DFT results

## Sr4CdHgAs4 (space group Cm)
r²SCAN+D4+SOC results
remark: doubtful: it includes the strain energy of another functional's geometry
energy of mixing from Sr2CdAs2 and Sr2HgAs2 in the Cmc21 structure: 0.122 meV/atom